Simulation summary

With HSEsol, we obtain for TaNb2Mo3 (Cmmm) a computed energy gap of 0.0 eV.